DFT results

Q: What does r2SCAN+U give for BaFe2P4O14 (No. 15)?
A: The 11 component of the elastic stiffness tensor in Voigt notation is 178 GPa, the 12 component of the elastic stiffness tensor in Voigt notation is 38.0 GPa, the 13 component of the elastic stiffness tensor in Voigt notation is 35.3 GPa, the 22 component of the elastic stiffness tensor in Voigt notation is 129 GPa, the 23 component of the elastic stiffness tensor in Voigt notation is 16.1 GPa and the 33 component of the elastic stiffness tensor in Voigt notation is 109 GPa.

Q: What does r²SCAN give for Rh3HfB (No. 221)?
A: The 11 component of the elastic stiffness tensor in Voigt notation is 434 GPa, the 12 component of the elastic stiffness tensor in Voigt notation is 148 GPa and the 44 component of the elastic stiffness tensor in Voigt notation is 93.8 GPa.

Q: What does r²SCAN give for Ti2Sr2Sb2OF2 (No. 139)?
A: The 11 component of the elastic stiffness tensor in Voigt notation is 150 GPa, the 12 component of the elastic stiffness tensor in Voigt notation is 58.2 GPa, the 13 component of the elastic stiffness tensor in Voigt notation is 44.5 GPa, the 33 component of the elastic stiffness tensor in Voigt notation is 84.3 GPa, the 44 component of the elastic stiffness tensor in Voigt notation is 47.2 GPa and the 66 component of the elastic stiffness tensor in Voigt notation is 53.4 GPa.

Task: estimate the r²SCAN result for YCr2Si2C (P4/mmm).
Answer: 11 component of the elastic stiffness tensor in Voigt notation 338 GPa, 12 component of the elastic stiffness tensor in Voigt notation 116 GPa, 13 component of the elastic stiffness tensor in Voigt notation 68.9 GPa, 33 component of the elastic stiffness tensor in Voigt notation 240 GPa, 44 component of the elastic stiffness tensor in Voigt notation 97.8 GPa and 66 component of the elastic stiffness tensor in Voigt notation 119 GPa

Q: What does r²SCAN give for Rh2MnNa2S6 (No. 12)?
A: The 46 component of the elastic stiffness tensor in Voigt notation is 8.8 GPa.

Task: estimate the r²SCAN result for scandium(II) oxide (ScO) (No. 166).
Answer: 11 component of the elastic stiffness tensor in Voigt notation 206 GPa, 12 component of the elastic stiffness tensor in Voigt notation 77.4 GPa, 13 component of the elastic stiffness tensor in Voigt notation 99.6 GPa, 33 component of the elastic stiffness tensor in Voigt notation 330 GPa, 44 component of the elastic stiffness tensor in Voigt notation 54.6 GPa and 14 component of the elastic stiffness tensor in Voigt notation -7.6 GPa

Q: What does r²SCAN give for tin(IV) oxide (SnO2) (No. 60)?
A: The 11 component of the elastic stiffness tensor in Voigt notation is 245 GPa, the 12 component of the elastic stiffness tensor in Voigt notation is 160 GPa, the 13 component of the elastic stiffness tensor in Voigt notation is 147 GPa, the 22 component of the elastic stiffness tensor in Voigt notation is 301 GPa, the 23 component of the elastic stiffness tensor in Voigt notation is 127 GPa and the 33 component of the elastic stiffness tensor in Voigt notation is 358 GPa.

Task: estimate the r²SCAN result for CuSr2P2 (No. 12).
Answer: 44 component of the elastic stiffness tensor in Voigt notation 41.3 GPa, 55 component of the elastic stiffness tensor in Voigt notation 52.3 GPa, 66 component of the elastic stiffness tensor in Voigt notation 30.2 GPa, 15 component of the elastic stiffness tensor in Voigt notation -10.3 GPa, 25 component of the elastic stiffness tensor in Voigt notation 2.0 GPa and 35 component of the elastic stiffness tensor in Voigt notation -1.4 GPa

Task: estimate the r²SCAN result for Sn4Al2Ba3 (No. 12).
Answer: 46 component of the elastic stiffness tensor in Voigt notation -3.4 GPa

Task: estimate the r²SCAN result for InIrLa2 (No. 63).
Answer: 44 component of the elastic stiffness tensor in Voigt notation 17.4 GPa, 55 component of the elastic stiffness tensor in Voigt notation 21.3 GPa and 66 component of the elastic stiffness tensor in Voigt notation 27.4 GPa

Q: What does r²SCAN give for Ir2Bi5O12 (No. 12)?
A: The 46 component of the elastic stiffness tensor in Voigt notation is 2.1 GPa.

Q: What does r²SCAN give for Li2Cu5Si4O14 (P-1)?
A: The 45 component of the elastic stiffness tensor in Voigt notation is 21.8 GPa, the 46 component of the elastic stiffness tensor in Voigt notation is 0.0 GPa and the 56 component of the elastic stiffness tensor in Voigt notation is 1.8 GPa.

Task: estimate the r²SCAN result for MgRh3 (Imm2).
Answer: 44 component of the elastic stiffness tensor in Voigt notation 76.7 GPa, 55 component of the elastic stiffness tensor in Voigt notation 94.9 GPa and 66 component of the elastic stiffness tensor in Voigt notation 71.6 GPa

Q: What does r²SCAN give for Ti2VCoIr2Al2 (P-4m2)?
A: The 11 component of the elastic stiffness tensor in Voigt notation is 371 GPa, the 12 component of the elastic stiffness tensor in Voigt notation is 85.8 GPa, the 13 component of the elastic stiffness tensor in Voigt notation is 144 GPa, the 33 component of the elastic stiffness tensor in Voigt notation is 313 GPa, the 44 component of the elastic stiffness tensor in Voigt notation is 141 GPa and the 66 component of the elastic stiffness tensor in Voigt notation is 84.0 GPa.

Q: What does r²SCAN give for Pd8YCa3 (No. 160)?
A: The 11 component of the elastic stiffness tensor in Voigt notation is 169 GPa, the 12 component of the elastic stiffness tensor in Voigt notation is 84.0 GPa, the 13 component of the elastic stiffness tensor in Voigt notation is 77.6 GPa, the 33 component of the elastic stiffness tensor in Voigt notation is 177 GPa, the 44 component of the elastic stiffness tensor in Voigt notation is 35.5 GPa and the 14 component of the elastic stiffness tensor in Voigt notation is -9.9 GPa.

Q: What does r2SCAN+rVV10 give for C12H26N2O10 (P-1)?
A: The 44 component of the elastic stiffness tensor in Voigt notation is 9.0 GPa, the 55 component of the elastic stiffness tensor in Voigt notation is 14.8 GPa, the 66 component of the elastic stiffness tensor in Voigt notation is 9.6 GPa, the 14 component of the elastic stiffness tensor in Voigt notation is 4.0 GPa, the 15 component of the elastic stiffness tensor in Voigt notation is -4.2 GPa and the 16 component of the elastic stiffness tensor in Voigt notation is -10.9 GPa.